Calculated properties

crystal, space group, method, remark, heat of formation [eV per atom]
CsAuPbTe2, "Cmme, no. 67", GGA-PBEsol, -, -0.4
SrGeS2, "Pm, no. 6", LDA, -, -1.4
Zr2Ta2Rh, "I4/mmm, no. 139", TM, doubtful: it includes the strain energy of another functional's geometry, -0.3
YScV2O8, "I-4, no. 82", GAM, -, -2.5